## gas-phase ion-pair formation e⁻ + Mo(NtBu)(NMe2) → Mo(NtBu)⁻ + NMe2⁺ (rearranged) + e⁻
PBE0-D3(BJ)//ωB97X-D3(BJ) results
remark: not checked against measurements
thermodynamic threshold energy at 0 K: 8.74 eV

## reaction in which H2O2 in water oxidizes the germanium–silicon bond of the SiGe model cluster Ge(SiH3)2(OH)-SiH3, 3 further explicit waters, etchant at 1 mol/L, multistep oxidation
ωB97M-V/C-PCM//B3LYP-D4 results
remark: this method missed its lab check; in ωB97M-V/SMD it lies below a neighboring minimum, so is no barrier from that side
G_rel of the 1st TS (Si–O formation with 2-fold H transfer, 25 °C, separated reactants as reference): 80.6 kJ/mol
Gibbs free energy of the second transition state (H transfer) relative to the separated reactants at 25 °C: 77.1 kJ/mol

## 4H-SiC(11-20) + 7.5 HF/nm² (adsorbed on the bare surface), 1.07 nm² cell
RPBE//r2SCAN+rVV10 results
remark: r2SCAN+rVV10 missed its lab check on level shifts
shift of the vacuum level from the unmodified surface, relative to the potential deep in the slab: 0.40 eV

## amorphous oxide with a metal composition of In:Ga:Zn = 5:1:6, O atom (bonded to 1 In and 3 Zn; 3.38 Å from the defect) at an O vacancy (charge +2; the missing O was bonded to 1 In and 2 Zn; nearest metals In at 2.2 Å, Zn at 2.7 Å, Zn at 2.8 Å, Zn at 2.8 Å and Zn at 3.0 Å)
r2SCAN results
remark: such values missed their lab check; a learned potential made the glass; includes a lasting rearrangement of the glass
¹⁷O quadrupolar coupling constant C_Q: 2.02 MHz
EFG asymmetry parameter η: 0.74